First-principles data

According to rVV10, a sheet of HfTaS₂Se₂ (space group Cm) (1-layer slab) has an energy of cleavage of 0.44 J/m^2.
At the rVV10 level, a sheet of Mo₂SSeTe₂ (space group Cm) (2 layers thick) shows an energy of cleavage of 0.49 J/m^2.
At the r2SCAN+D3(BJ) level, a sheet of ThOPo (space group P4/nmm) (1 layer) shows an energy of cleavage of 0.40 J/m^2.
At the rVV10 level, a sheet of hafnium platinum sulfide HfPt₃S₈ (space group C2/m) (1-layer slab) shows an energy of cleavage of 0.40 J/m^2.
According to r2SCAN+D3(BJ)+SOC, a sheet of TeSe₂ (space group C2) (1-layer slab) has an energy of cleavage of 0.35 J/m^2.
According to DFT-LDA, a sheet of Ga2SeS (space group R3m) (1 layer) has an energy of cleavage of 0.14 J/m^2.
At the PET-MAD-S 1.6+D3(BJ) (machine-learned potential) level, a sheet of PoSbBr (space group P3m1) (2 layers thick) shows an energy of cleavage of 0.47 J/m^2.
At the PET-OMAD-S+D3(BJ) (machine-learned potential) level, a sheet of Ga₃SeS₂ (space group Cm) (2 layers thick) shows an energy of cleavage of 0.48 J/m^2.
According to r2SCAN+D3(BJ), a sheet of GeP (space group R3m) (3 layers thick) has an energy of cleavage of 0.32 J/m^2.
According to HSE06+D3, a sheet of scandium selenide Sc₂Se₃ (space group P-3m1) (2 layers thick) has an energy of cleavage of 0.22 J/m^2.
According to rev-vdW-DF2, a sheet of SnGeS₃ (space group P2₁/c) (1-layer slab) has an energy of cleavage of 0.34 J/m^2.
At the rVV10 level, a sheet of AsS₂ (space group C2) (1-layer slab) shows an energy of cleavage of 0.35 J/m^2.